We ran RPBE ΔSCF on r²SCAN+rVV10 geometries on a surface Ru atom (bonded to 9 Ru, and to N and Mo of the adsorbate; 0.2 Å above the adsorbate-free surface's top heavy atom; one of 3 alike) beside intact adsorbed Mo(NMe2)4 on Ru(0001) (clean surface) (coverage 0.99 per nm²) (remark: its lab check passed, but had no case like this) and found that its binding energy of the Ru 3d5/2 photoemission line (zero at the Fermi level, calibrated using one measured line) is 279.98 eV and its XPS chemical shift of Ru 3d5/2 from the substrate component is -0.02 eV. When a surface Ru atom (bonded to H, 6 Al and 4 Ru; level with the adsorbate-free surface's top heavy atom; one of 2 alike) beside reacted B2H6 (split into B2H4 (on Ru) and 2 × H (on Ru)) on bare RuAl(110) (coverage 1.00 per nm²) is calculated with r²SCAN ΔSCF on r²SCAN+rVV10 geometries (remark: its lab check passed, but had no case like this; its calibration, in a metal, may not carry over; other products may be lower), the binding energy of the Ru 3d5/2 photoemission line (zero at the Fermi level, calibrated using one measured line) is 278.59 eV.